{"formula": "β-Si3N4(0001) with 6.0 surface NH2 and 6.0 surface NH species per square nanometre", "case": "reaction N-SiH2(NEt2)* + NH2 → N-SiH(NH2)(NEt2)* + H (ligand's substitution by a radical; following N-H* + SiH2(NEt2)2 → N-SiH2(NEt2)* + HNEt2; the grafted Si is bonded to one NH of the surface), 1.50 nm² surface cell", "xc": "HSE06-D3(BJ)//r²SCAN+rVV10 with a CCSD(T) cluster correction", "remark": "not checked against measurements", "energy of the separated products relative to the separated reactants [eV]": -0.78, "E(adsorbed products) − E(separated reactants), before desorption [eV]": -0.77, "desorption energy of the volatile product [eV]": 0.00}
{"formula": "amorphous SiCN:H with a hydrogen content of 21 at.% (simulation cell Si46N32C26H28)", "case": "reaction Si-N + HCl → Si-Cl + H-N of one molecule with one Si-N bond, minimum from a search over such bonds", "xc": "PBE0-D3(BJ) on r²SCAN+rVV10 geometries", "remark": "the same calculation in r2SCAN+rVV10 missed its lab check on reaction energies; the glass is a bond-switching model; this glass's gap and easiest reactions may be those of defects", "energy of reaction from the separated gas molecule and glass, negative when energetically favored [eV]": -1.61}
{"formula": "the reaction SiH3N(CH3)2* → N(CH3)2* + SiH3* on Si-terminated HfSi(210) (axes b < c < a)", "xc": "r²SCAN+rVV10//rev-vdW-DF2", "remark": "not checked against measurements", "reaction energy at infinite separation of the adsorbed species [eV]": 0.20}
{"formula": "cyclo[CCCH2CHCHCHCHCH2]* → cyclo[CCCH2CHCHCHCHCH]* + H* on Al/Cu-terminated θ-CuAl2(101)", "xc": "optB88-vdW//rev-vdW-DF2", "remark": "not checked against measurements", "reaction energy at infinite separation of the adsorbed species [eV]": -0.16}
{"formula": "reaction NiCp(NO)* → Ni(cyclo[CCHCHCHCH])(NO)* + H* on Ni-terminated δ-Ni2Si(100) (axes b < a < c) precovered with 15.3 Si per nm²", "case": "surface cell area 1.05 nm²", "xc": "rev-vdW-DF2", "remark": "this method puts whole depositions too far uphill; the surface itself rearranges; an adsorbed state may be short-lived", "reaction energy at infinite separation of the adsorbed species [eV]": -0.31}
{"formula": "La2Si2O7 with an amorphous structure", "case": "reaction La-O + H2S → La-SH + H-O of one molecule with one La-O bond, for cleavage of one 2.64 Å bond chosen for its low transition- and final-state energies, with attack on La bound to 9 O and the leaving O bridging 3 La at 95° and 138° to the cleaved bond", "xc": "rev-vdW-DF2 on r²SCAN+rVV10 geometries", "remark": "the same calculation in r2SCAN+rVV10 missed its lab check on reaction energies; a learned potential made the glass; other bonds change too; the search is unsure in glasses with a metal; the attacked bond doesn't fully break", "energy of reaction from the separated gas molecule and glass, negative when energetically favored [eV]": -0.99}
{"formula": "hydroxylated wurtzite ZnO(0001) surface with a bridging OH density of 5.6 nm⁻²", "case": "reaction O-H* + In(acac)3 → O-In(acac)2* + Hacac (first ligand exchange), 1.08 nm² surface cell", "xc": "ωB97M-V//r²SCAN+rVV10", "remark": "not checked against measurements; the polar slab has an unscreened field", "energy of the separated products relative to the separated reactants [eV]": -0.61, "energy of the separated products relative to the separated reactants, at the best site found [eV]": -0.83, "E(adsorbed products) − E(separated reactants), before desorption [eV]": -1.86, "desorption energy of the volatile product [eV]": 1.24}
{"formula": "amorphous SiO2 with 4.1 × 10¹⁴ OH groups/cm²", "case": "reaction O-H* + O-Zr(NEt2)3* → (O)2Zr(NEt2)2* + HNEt2 (later ligand exchange; following O-H* + Zr(NEt2)4 → O-Zr(NEt2)3* + HNEt2; the grafted Zr is bonded to one O of the surface), 1.45 nm² supercell", "xc": "rev-vdW-DF2//r²SCAN+rVV10", "remark": "not checked against measurements; one patch of a glass that a learned potential made", "reaction energy to the separated products, at the best site found [eV]": -0.20}